First-principles data

crystal, system, theory, remark, result
interstitial H atom in the vicinity of the a-Al2O3/a-InGa3Zn2O8 interface, "0.6 Å from interface 1 in a-InGa3Zn2O8, bonded to 1 O for q = +1 and to 1 Ga + 1 Zn for q = -1", r2SCAN, one site in one model; one charge is only metastable; its depth differs with its charge; the same calculation in HSE06 missed its lab check, defect level (+1/-1) above EV of a-InGa3Zn2O8 2.91 eV
an O vacancy near the interface of amorphous HfO2 on amorphous InGa3Zn2O8, "4.0 Å into the amorphous InGa3Zn2O8 from interface 2, at a site bonded to 1 Ga + 3 In", HSE06, one site in one model; the glass itself may hold the carrier; includes a wider rearrangement of the stack; not converged with the cell's size; a lower structure may be missing; this method missed its lab check, defect level (+2/0) above EV of a-InGa3Zn2O8 2.83 eV; (+2/0) charge transition level below the CBM of amorphous InGa3Zn2O8 0.03 eV; defect level (+2/0) above EV of a-HfO2 2.64 eV; (+2/0) charge transition level below the CBM of amorphous HfO2 2.91 eV